Q: What does rev-vdW-DF2 give for Ge/RuAl(110) (single adatom, bare surface) (remark: not checked against measurements)?
A: The atomic adsorption energy with respect to the isolated atom (negative means binding) is -5.038 eV.

Task: estimate the HSE06+D3(BJ)//r2SCAN+rVV10 result for a single P adatom on bare monoclinic HfO2(-111) (remark: not checked against measurements).
Answer: atomic adsorption energy with respect to the isolated atom (negative means binding) -2.142 eV

Q: What does r2SCAN+rVV10 give for a single Co adatom on Al(111) with Pt in a quarter of its top layer (remark: this method missed its lab check on metal adatoms; a lower site may have been missed; the adatom is metastable, as it's lower once it enters or rearranges the surface; functionals disagree on its spin; the added element's arrangement is assumed)?
A: The atomic adsorption energy with respect to the isolated atom (negative means binding) is -2.973 eV.

Q: What does r2SCAN+rVV10 give for a single Mg adatom on Si(100)-(2×1), with one OH and one H on each dimer, and every OH on the same side of the row (remark: this method missed its lab check on metal adatoms; the adatom is only metastable, as it can react with the surface; may depend on the cell and k-mesh)?
A: The atomic adsorption energy with respect to the isolated atom (negative means binding) is -0.883 eV.

Task: estimate the r2SCAN+rVV10 result for a single Ru adatom on Ag(111) under 3% of biaxial compression (remark: this method missed its lab check on metal adatoms).
Answer: atomic adsorption energy with respect to the isolated atom (negative means binding) -2.543 eV

Task: estimate the rev-vdW-DF2 result for Pd/ZrN(100) (single adatom, bare surface) (remark: the same calculation in r2SCAN+rVV10 missed its lab check on metal adatoms; the program warned about an electronic state).
Answer: atomic adsorption energy with respect to the isolated atom (negative means binding) -3.145 eV

Q: What does GGA-PBEsol give for a single Ru adatom on Ta(110) with Co in a quarter of its top layer (remark: the same calculation in r2SCAN+rVV10 missed its lab check on metal adatoms; the adatom is metastable, as it's lower once it enters or rearranges the surface; it's partly embedded in the top layer; the added element's arrangement is assumed)?
A: The atomic adsorption energy with respect to the isolated atom (negative means binding) is -7.595 eV.

Q: What does GGA-PBEsol give for a single Mg adatom on Rh(110) (remark: the same calculation in r2SCAN+rVV10 missed its lab check on metal adatoms)?
A: The atomic adsorption energy with respect to the isolated atom (negative means binding) is -3.209 eV.

Q: What does GGA-PBEsol give for an adsorbed Mo monomer on Au(111) stretched biaxially by 1.5% (remark: the same calculation in r2SCAN+rVV10 missed its lab check on metal adatoms)?
A: The atomic adsorption energy with respect to the isolated atom (negative means binding) is -2.991 eV.

Task: estimate the rev-vdW-DF2 result for single-atom Re on H-saturated diamond(111) (one H per top-layer C) (remark: the same calculation in r2SCAN+rVV10 missed its lab check on metal adatoms; the adatom is metastable, as it's lower once it enters or rearranges the surface; it has partly or wholly broken a bond of the surface).
Answer: atomic adsorption energy with respect to the isolated atom (negative means binding) -0.586 eV

Q: What does GGA-PBEsol give for an adsorbed Pt monomer on Cu(111) stretched biaxially by 3% (remark: the same calculation in r2SCAN+rVV10 missed its lab check on metal adatoms)?
A: The atomic adsorption energy with respect to the isolated atom (negative means binding) is -4.965 eV.

Q: What does r2SCAN+rVV10 give for an isolated Nb atom on TiN(111) capped with a complete layer of O on the lattice sites of the next N layer (remark: this method missed its lab check on metal adatoms; an idealized termination)?
A: The atomic adsorption energy with respect to the isolated atom (negative means binding) is -4.951 eV.

Q: What does GGA-PBEsol give for a lone Zr ad-atom on Ru(0001) (remark: the same calculation in r2SCAN+rVV10 missed its lab check on metal adatoms)?
A: The atomic adsorption energy with respect to the isolated atom (negative means binding) is -7.839 eV.

Q: What does r2SCAN+rVV10 give for a single W adatom on one pseudomorphic layer of Ru grown on Ir(111) (remark: this method missed its lab check on metal adatoms; the program warned about an electronic state; the added element's arrangement is assumed)?
A: The atomic adsorption energy with respect to the isolated atom (negative means binding) is -7.406 eV.

Q: What does rev-vdW-DF2 give for Hf/NiAl(110) (single adatom, bare surface) (remark: the same calculation in r2SCAN+rVV10 missed its lab check on metal adatoms)?
A: The atomic adsorption energy with respect to the isolated atom (negative means binding) is -4.965 eV.

Task: estimate the r2SCAN+rVV10 result for a single Ag adatom on W(110) under 3% of biaxial compression (remark: this method missed its lab check on metal adatoms).
Answer: atomic adsorption energy with respect to the isolated atom (negative means binding) -3.117 eV

Q: What does RPBE give for a single adsorbed Ti atom on θ-TaN(0001) bearing a full NH layer at the next N positions (remark: the same calculation in r2SCAN+rVV10 missed its lab check on metal adatoms; it has partly or wholly broken a bond of the surface; an idealized termination)?
A: The atomic adsorption energy with respect to the isolated atom (negative means binding) is -6.157 eV.

Task: estimate the r2SCAN+rVV10 result for a single Co adatom on monolayer MoSe2 (remark: this method missed its lab check on metal adatoms).
Answer: atomic adsorption energy with respect to the isolated atom (negative means binding) -1.994 eV

Q: What does r2SCAN+rVV10 give for an individual Ag adatom on the (2×1) reconstruction of Ge(100) with all dimer atoms singly H-terminated (remark: this method missed its lab check on metal adatoms; it lies within the top layers, so is no ordinary adatom; may depend on the cell and k-mesh)?
A: The atomic adsorption energy with respect to the isolated atom (negative means binding) is -1.207 eV.

Task: estimate the GGA-PBEsol result for a single Rh adatom on Zr(0001) (remark: the same calculation in r2SCAN+rVV10 missed its lab check on metal adatoms; the adatom is metastable, as it's lower once it enters or rearranges the surface).
Answer: atomic adsorption energy with respect to the isolated atom (negative means binding) -7.492 eV

Task: estimate the GGA-PBEsol result for a lone W adatom on the Cu-alloyed Mo(110) surface, with Cu in 25% of top-layer sites (remark: the same calculation in r2SCAN+rVV10 missed its lab check on metal adatoms; the added element's arrangement is assumed).
Answer: atomic adsorption energy with respect to the isolated atom (negative means binding) -7.229 eV

Q: What does GGA-PBEsol give for a single Ir adatom on monolayer 1T-ZrS2 (remark: the same calculation in r2SCAN+rVV10 missed its lab check on metal adatoms)?
A: The atomic adsorption energy with respect to the isolated atom (negative means binding) is -6.555 eV.

Q: What does GGA-PBEsol give for a single Si adatom on Mg(0001) (remark: not checked against measurements)?
A: The atomic adsorption energy with respect to the isolated atom (negative means binding) is -3.606 eV.

Q: What does HSE06+D3(BJ)//r2SCAN+rVV10 give for an adsorbed S monomer on ML 1T-HfS2 (remark: not checked against measurements)?
A: The atomic adsorption energy with respect to the isolated atom (negative means binding) is -2.200 eV.